Relaxed structures from a DFT study of these cases:
- bulk polar (Pca21) Hf0.5Zr0.5O2; ordered alloy, stress-free
- bulk rock-salt TaN; stress-free
- a shorted capacitor of polar (Pca21) Hf0.5Zr0.5O2 (001) between Ta-ended TaN(111) electrodes; 8 cation planes thick, ordered alloy, rock-salt TaN strained to fit the film, abrupt single-domain model

They can include metastable forms, forms that only their symmetry keeps from distorting, and reference structures, such as a clean host or a free molecule. Many lattices were held, and may come from another functional. Learned potentials proposed many of the starting structures, and made any amorphous part.

A periodic stack of film and electrode (3 H, 24 Hf, 30 N, 96 O, 40 Ta and 24 Zr atoms), relaxed in r2SCAN+rVV10 with its third lattice vector free:
217
Lattice="5.2453 0 0 0.0046 15.1053 0 -1.1933 1.8589 31.1577" pbc="T T T"
Hf 0.072 9.866 0.074
O 0.916 6.434 0.686
O 3.563 10.78 0.714
O 3.588 0.792 0.792
O 0.926 1.327 0.805
O 3.516 5.727 0.757
O 0.933 11.468 0.874
O 4.15 3.369 1.149
O 1.469 3.796 1.053
O 4.212 8.368 1.054
O 1.576 8.829 1.071
O 4.116 13.425 1.105
O 1.493 13.878 1.096
Hf 0.278 7.415 2.439
Zr 2.894 9.857 2.45
Hf 0.242 2.404 2.462
Zr 2.87 4.717 2.452
Hf 0.257 12.537 2.481
Zr 2.875 14.851 2.463
O 4.631 0.749 3.249
O 2.009 1.424 3.215
O 4.642 5.767 3.192
O 2.016 6.441 3.161
O 4.649 10.838 3.207
O 2.013 11.503 3.238
O 3.935 3.395 3.715
O 1.285 3.774 3.683
O 3.943 8.447 3.652
O 1.293 8.812 3.659
O 3.933 13.49 3.713
O 1.301 13.874 3.717
Zr 2.552 2.396 5.007
Hf -0.071 4.756 4.983
Zr 2.566 7.442 4.958
Hf -0.054 9.799 4.967
Zr 2.556 12.486 5.02
Hf -0.074 14.836 5.013
O 3.42 0.703 5.725
O 0.788 1.411 5.733
O 3.424 5.738 5.673
O 0.798 6.45 5.686
O 3.437 10.777 5.684
O 0.8 11.48 5.735
O 4.135 3.389 6.249
O 1.487 3.787 6.235
O 4.146 8.426 6.213
O 1.505 8.819 6.212
O 4.136 13.456 6.271
O 1.489 13.86 6.27
Hf 0.264 2.421 7.526
Zr 2.89 4.769 7.511
Hf 0.274 7.463 7.487
Zr 2.892 9.815 7.505
Hf 0.28 12.5 7.537
Zr 2.897 14.835 7.552
O 2.031 1.452 8.209
O 4.661 5.766 8.21
O 2.032 6.489 8.181
O 4.665 10.8 8.221
O 2.039 11.526 8.223
O 4.656 0.726 8.259
O 3.957 3.399 8.774
O 1.316 3.797 8.773
O 3.964 8.436 8.753
O 1.316 8.834 8.752
O 3.971 13.463 8.816
O 1.324 13.868 8.817
Zr 2.558 2.411 10.049
Hf -0.07 4.761 10.026
Zr 2.561 7.456 10.017
Hf -0.061 9.803 10.025
Zr 2.554 12.499 10.087
Hf -0.073 14.816 10.082
O 0.775 1.435 10.73
O 3.408 5.733 10.7
O 0.785 6.467 10.718
O 3.413 10.758 10.695
O 3.407 0.694 10.759
O 0.785 11.497 10.777
O 4.122 3.397 11.295
O 1.479 3.794 11.302
O 4.132 8.429 11.29
O 1.486 8.825 11.279
O 4.127 13.45 11.365
O 1.481 13.873 11.359
Hf 0.255 2.417 12.539
Hf 0.279 7.46 12.531
Zr 2.888 9.815 12.536
Zr 2.886 4.786 12.551
Hf 0.3 12.497 12.624
Zr 2.909 14.85 12.633
O 2.029 1.493 13.226
O 4.676 5.749 13.213
O 2.038 6.51 13.2
O 2.097 11.555 13.222
O 4.656 10.773 13.256
O 4.711 15.802 13.264
O 3.952 3.384 13.825
O 1.286 3.811 13.838
O 3.959 8.424 13.837
O 1.328 8.835 13.818
O 4.017 13.435 13.908
O 1.37 13.901 13.909
Zr 2.465 2.521 15.081
Hf -0.146 4.768 15.069
Zr 2.532 7.458 15.089
Hf -0.103 9.727 15.065
Hf -0.09 14.813 15.145
Zr 2.568 12.488 15.158
O 3.344 5.698 15.613
O 0.852 11.449 15.56
O 3.417 15.868 15.58
O 0.76 6.454 15.757
O 0.915 1.297 15.938
O 3.654 10.958 16.021
O 3.951 3.392 16.393
O 1.307 3.833 16.418
O 4.073 8.452 16.417
O 1.393 8.859 16.371
O 3.963 13.585 16.493
O 1.328 13.753 16.464
Hf 0.026 12.2 17.373
Zr 2.604 15.134 17.359
Zr 2.821 4.822 17.64
Hf 0.316 7.431 17.59
Hf 0.127 2.548 17.675
Zr 2.837 9.653 17.745
O 3.925 6.46 18.117
O 1.714 11.267 18.07
O 4.447 15.917 18.071
O 1.889 1.672 18.324
H 1.148 5.651 18.384
H 4.398 4.048 18.576
H 1.91 8.009 18.588
O 4.297 10.929 18.661
N 0.446 13.083 19.218
O 3.029 14.32 19.283
Ta 1.445 11.313 20.136
Ta 4.225 15.967 20.067
Ta 1.532 2.342 20.25
Ta 4.01 6.751 20.18
Ta 4.137 3.779 20.349
Ta 1.39 5.283 20.275
Ta 1.398 8.258 20.328
Ta 4.028 9.75 20.392
Ta 4.087 12.584 20.404
Ta 1.329 14.406 20.539
N 2.433 15.936 21.42
N 2.273 12.73 21.523
N 2.351 3.794 21.557
N 2.343 6.763 21.608
N -0.542 14.413 21.573
N -0.312 2.258 21.652
N -0.39 5.301 21.723
N -0.334 8.181 21.689
N 2.304 9.723 21.657
Ta 0.454 9.98 22.676
Ta 0.466 12.768 22.744
Ta 3.183 11.33 22.824
Ta 2.989 14.398 22.829
Ta 2.998 2.205 22.922
Ta 0.628 15.798 22.866
Ta 0.665 3.754 22.964
Ta 2.983 5.245 22.997
Ta 0.638 6.684 23.002
Ta 3.119 8.219 23.048
N 4.051 3.675 24.063
N 4.079 6.671 24.15
N 1.268 8.441 24.111
N 4.064 9.813 24.075
N 4.004 12.884 24.053
N 4.038 15.813 24.088
N 1.326 11.328 24.197
N 1.292 14.282 24.282
N 1.275 2.162 24.36
N 1.334 5.182 24.477
Ta 2.276 6.869 25.417
Ta -0.439 8.265 25.433
Ta 2.319 9.81 25.423
Ta -0.512 5.16 25.493
Ta -0.529 11.332 25.467
Ta 2.342 12.814 25.485
Ta -0.538 14.309 25.534
Ta -0.549 2.206 25.579
Ta 2.36 3.635 25.563
Ta 2.34 15.783 25.579
N 0.485 3.725 26.93
N 3.116 5.301 26.931
N 0.462 6.792 26.877
N 3.086 8.255 26.912
N 0.474 9.787 26.862
N 3.041 11.319 26.941
N 0.45 12.803 26.899
N 3.047 14.277 27.038
N 0.453 15.77 26.979
N 3.053 2.158 27.085
Ta 2.237 9.741 28.243
Ta 2.251 3.79 28.339
Ta -0.392 5.242 28.305
Ta 2.167 6.798 28.269
Ta -0.412 8.309 28.269
Ta -0.439 11.244 28.268
Ta 2.138 12.75 28.299
Ta -0.379 2.228 28.372
Ta -0.456 14.288 28.382
Ta 2.211 15.774 28.428
O 3.043 11.268 29.529
O 3.059 5.434 29.618
O 0.338 6.793 29.598
O 3.118 8.227 29.585
O 0.362 12.718 29.636
O 3.008 14.133 29.655
Zr 1.338 4.101 31.069
Hf 3.994 6.655 31.135
Zr 1.442 9.21 31.094
Zr 1.385 14.3 31.101
Hf 3.992 16.77 31.124

A periodic stack of film and electrode (3 H, 24 Hf, 30 N, 96 O, 40 Ta and 24 Zr atoms), relaxed in r2SCAN+rVV10 with its third lattice vector free:
217
Lattice="5.2453 0 0 0.0046 15.1053 0 -0.3057 1.0484 30.9854" pbc="T T T"
Hf 5.018 14.943 0.028
Zr 2.338 2.468 0.099
Zr 2.443 7.539 0.078
O 3.327 0.834 0.708
O 3.478 10.939 0.669
O 0.655 1.514 0.775
O 3.428 5.921 0.766
O 0.733 6.535 0.752
O 0.812 11.595 0.773
O 3.962 3.471 1.047
O 1.351 14.026 1.039
O 4.087 8.575 1.064
O 1.419 8.995 1.125
O 3.995 13.518 1.139
O 1.318 3.969 1.152
Hf 0.087 2.578 2.502
Zr 2.747 4.951 2.497
Hf 0.114 7.625 2.472
Zr 2.792 10 2.452
Hf 0.148 12.628 2.471
Zr 2.729 14.955 2.484
O 1.878 1.612 3.115
O 1.893 6.655 3.144
O 4.487 0.87 3.171
O 4.519 5.934 3.208
O 4.539 10.964 3.195
O 1.918 11.674 3.172
O 3.804 3.553 3.679
O 1.16 3.955 3.709
O 3.813 8.595 3.675
O 1.172 8.993 3.694
O 3.82 13.612 3.708
O 1.17 14.027 3.679
Zr 2.401 2.563 5.004
Hf 5.035 4.926 5.013
Zr 2.415 7.619 5.007
Hf 5.047 9.947 5.005
Zr 2.422 12.627 5.025
Hf 5.024 14.974 5.001
O 3.256 0.833 5.637
O 0.626 1.594 5.644
O 3.259 5.878 5.642
O 0.647 6.63 5.677
O 3.276 10.907 5.658
O 0.642 11.66 5.675
O 3.975 3.53 6.226
O 1.334 3.95 6.238
O 3.986 8.564 6.237
O 1.341 8.994 6.246
O 3.982 13.6 6.249
O 1.333 14.027 6.233
Hf 0.124 2.585 7.516
Zr 2.747 4.929 7.529
Hf 0.138 7.626 7.533
Zr 2.76 9.96 7.546
Hf 0.134 12.651 7.533
Zr 2.753 14.987 7.536
O 1.904 1.628 8.134
O 1.915 11.703 8.147
O 4.532 0.859 8.168
O 4.539 5.897 8.166
O 1.907 6.665 8.162
O 4.542 10.926 8.182
O 3.834 3.542 8.756
O 1.186 3.96 8.76
O 3.843 8.57 8.78
O 1.194 9.003 8.786
O 3.839 13.605 8.777
O 1.195 14.033 8.771
Zr 2.419 2.569 10.039
Hf 5.041 4.919 10.034
Hf 5.037 14.973 10.045
Zr 2.412 7.62 10.068
Hf 5.028 9.945 10.065
Zr 2.411 12.637 10.065
O 3.257 0.823 10.656
O 0.627 1.607 10.665
O 3.258 5.866 10.652
O 0.631 6.645 10.694
O 3.239 10.883 10.654
O 0.611 11.69 10.666
O 3.982 3.534 11.28
O 1.339 3.961 11.275
O 3.963 8.562 11.321
O 1.323 9.003 11.319
O 3.973 13.598 11.302
O 1.323 14.035 11.304
Hf 0.146 2.583 12.533
Zr 2.762 4.931 12.553
Hf 0.143 7.639 12.58
Zr 2.754 9.965 12.61
Hf 0.131 12.641 12.572
Zr 2.773 14.97 12.574
O 1.941 1.641 13.13
O 4.577 10.869 13.135
O 1.943 11.753 13.103
O 4.566 0.847 13.182
O 4.565 5.878 13.17
O 1.929 6.674 13.175
O 3.869 3.537 13.802
O 1.217 3.955 13.795
O 3.856 13.587 13.832
O 1.215 14.045 13.839
O 3.859 8.539 13.861
O 1.199 9.005 13.86
Zr 2.459 2.538 15.023
Hf 5.058 4.928 15.033
Zr 2.407 7.599 15.116
Hf 4.973 9.93 15.105
Zr 2.359 12.649 15.092
Hf 5.035 14.977 15.078
O 3.156 10.839 15.475
O 0.551 11.717 15.544
O 3.269 0.813 15.624
O 0.696 1.585 15.683
O 3.3 5.871 15.657
O 0.624 6.648 15.689
O 1.365 3.959 16.325
O 4.019 3.541 16.371
O 1.234 9.01 16.396
O 3.908 13.575 16.355
O 1.224 14.085 16.443
O 3.856 8.523 16.474
Hf 0.265 2.619 17.518
Hf 0.057 12.629 17.547
Zr 2.812 4.825 17.577
Hf 0.186 7.694 17.629
Zr 2.631 10.031 17.57
Zr 2.841 14.839 17.665
O 4.551 10.742 17.847
O 1.972 11.983 17.869
O 4.219 1.205 18.104
O 1.69 6.394 18.103
O 1.651 1.301 18.487
O 4.359 6.149 18.575
Ta 4.48 10.648 19.888
Ta 1.839 12.095 19.932
Ta 4.208 1.572 20.073
Ta 1.604 3.033 20.069
Ta 1.709 6.106 20.119
Ta 4.204 4.613 20.152
Ta 1.573 15.18 20.238
Ta 4.179 7.566 20.255
Ta 1.708 9.121 20.264
Ta 4.255 13.582 20.267
N -0.13 3.045 21.346
N -0.129 9.141 21.344
N 0.039 12.031 21.312
N 0.018 6.094 21.371
N -0.163 15.185 21.422
N 2.425 4.544 21.527
N 2.485 10.658 21.538
N 2.412 13.646 21.528
N 2.492 1.562 21.554
N 2.402 7.598 21.63
Ta 3.45 6.097 22.721
Ta 0.619 1.567 22.78
Ta 3.512 3.1 22.806
Ta 0.552 4.548 22.765
Ta 0.571 7.638 22.8
Ta 3.491 9.152 22.777
Ta 0.574 10.627 22.802
Ta 3.493 12.142 22.766
Ta 0.568 13.563 22.757
Ta 3.463 15.106 22.783
N 1.637 3.08 23.896
N 1.611 6.088 23.877
N 1.608 15.091 23.905
N 1.639 9.136 23.958
N 1.655 12.125 23.95
N 4.045 1.548 24.219
N 4.02 4.632 24.25
N 4.018 7.611 24.231
N 4.055 10.637 24.269
N 4.041 13.641 24.274
Ta 2.153 1.541 25.334
Ta -0.149 3.104 25.302
Ta 2.148 4.601 25.343
Ta -0.116 15.158 25.345
Ta -0.135 6.129 25.361
Ta 2.151 7.583 25.382
Ta -0.126 9.094 25.39
Ta -0.122 12.182 25.414
Ta 2.186 13.627 25.425
Ta 2.193 10.637 25.453
N 3.172 3.079 26.659
N 3.206 6.073 26.692
N 3.223 9.044 26.655
N 3.242 12.191 26.708
N 3.183 15.197 26.708
N 0.471 1.584 26.791
N 0.494 4.599 26.815
N 0.468 10.601 26.819
N 0.516 7.588 26.887
N 0.483 13.708 26.898
Ta 3.982 1.596 28.025
Ta 1.366 3.085 28.032
Ta 4.005 4.569 28.028
Ta 3.991 10.595 28.021
Ta 4.002 7.537 28.086
Ta 1.433 12.11 28.08
Ta 1.386 15.188 28.146
Ta 1.377 6.077 28.167
Ta 1.372 9.126 28.161
Ta 3.976 13.678 28.171
O 0.506 1.651 29.346
O 3.104 3.122 29.303
O 3.167 9.09 29.335
O 3.188 5.955 29.39
O 0.572 4.525 29.503
H 0.227 14.334 29.523
O 3.137 15.295 29.466
H 0.645 9.307 29.845
H 1.412 11.803 29.876
Zr 2.164 13.529 30.824
Hf 4.774 6.015 30.914
Hf 4.873 11.083 30.877
